First-principles data

r2SCAN predicts that Al₅Mn₂TaTi in No. 8 has an enthalpy of formation of -0.15 eV per atom.
PBEsol gives Li5AgCu in Imm2 an enthalpy of formation of -0.04 eV per atom.
PBEsol gives Au₄Cu₃Pt in No. 47 an enthalpy of formation of -0.04 eV per atom.
r2SCAN predicts that AlCr₂N in No. 194 has an enthalpy of formation of -0.39 eV per atom.
PBEsol gives C₅HfTi₃W in No. 160 an enthalpy of formation of -0.76 eV per atom.
r²SCAN+rVV10 predicts that HfS₂Se₂Ta in No. 12 (remark: doubtful: it includes the strain energy of another functional's geometry) has an enthalpy of formation of -1.35 eV per atom.
optPBE-vdW predicts that ordered Cd₀.₂₅Hg₀.₅Zn₀.₂₅Te in No. 160 (remark: doubtful: it includes the strain energy of another functional's geometry) has an enthalpy of formation of -0.09 eV per atom.
PBEsol gives PdGe4 in P3121 an enthalpy of formation of -0.11 eV per atom.
MS1 predicts that AuNi₂Sn₃ in No. 194 (remark: doubtful: it includes the strain energy of another functional's geometry) has an enthalpy of formation of -0.31 eV per atom.
PBEsol predicts that SSb₂Se₂ in No. 9 has an enthalpy of formation of -0.11 eV per atom.
r²SCAN+SOC predicts that Sc8SnPb3N2 in Amm2 (remark: doubtful: it includes the strain energy of another functional's geometry) has an enthalpy of formation of -1.11 eV per atom.
r2SCAN gives CSi₆Ti₁₀ in No. 162 an enthalpy of formation of -0.88 eV per atom.
PBEsol gives Pt₄Sb₄Zr₃ in No. 121 an enthalpy of formation of -0.89 eV per atom.
PBEsol predicts that Ti2Rh in I4/mmm has an enthalpy of formation of -0.63 eV per atom.
PET-MAD-S 1.6 (machine-learned potential) gives IrMo₃Ta₄ in No. 47 an enthalpy of formation of -0.38 eV per atom.
rVV10 gives ordered Zr₀.₂Ti₀.₈Te₂ in No. 164 an enthalpy of formation of -0.68 eV per atom.
PBEsol predicts that PbSnTe₃Zn in No. 44 has an enthalpy of formation of -0.23 eV per atom.
LDA gives Ag₃Au₂Sc₂ in No. 12 (remark: doubtful: it includes the strain energy of another functional's geometry) an enthalpy of formation of -0.48 eV per atom.
r2SCAN gives Mn₃Pt₇ in No. 12 (ferromagnetic) an enthalpy of formation of -0.54 eV per atom.
PET-OMat-S (machine-learned potential) gives PdCu2Cd2 in R-3m an enthalpy of formation of -0.07 eV per atom.
TPSS gives AuSc₂ in No. 139 an enthalpy of formation of -0.48 eV per atom.
r2SCAN gives Ta2MoSe4Te2 in P3m1 (remark: doubtful: it includes the strain energy of another functional's geometry) an enthalpy of formation of -0.71 eV per atom.
r2SCAN gives MnFe2Co3 in C2/m an enthalpy of formation of -0.10 eV per atom.
WC gives AgCaTe₂ in No. 123 an enthalpy of formation of -0.70 eV per atom.
PBEsol predicts that TaCoIr in P63/mmc has an enthalpy of formation of -0.48 eV per atom.
PET-MAD-S 1.6 (machine-learned potential) gives Bi₂MgSn₂ in No. 36 (remark: doubtful) an enthalpy of formation of 0.04 eV per atom.
HSE06 predicts that Mn₃W₄ in No. 166 (remark: doubtful: it includes the strain energy of another functional's geometry) has an enthalpy of formation of 0.41 eV per atom.
TM predicts that NbRb₂S₄V in No. 187 has an enthalpy of formation of -1.16 eV per atom.
PBEsol gives N₄NbRuTi₂ in No. 160 an enthalpy of formation of -1.15 eV per atom.
r2SCAN predicts that KLiO₂Zn in No. 12 has an enthalpy of formation of -1.75 eV per atom.
LDA gives P₂Se₈Te in No. 12 (remark: doubtful: it includes the strain energy of another functional's geometry) an enthalpy of formation of 0.16 eV per atom.
PET-MAD-S 1.6 (machine-learned potential) gives Ag₂Al₃Cu in No. 156 an enthalpy of formation of 0.00 eV per atom.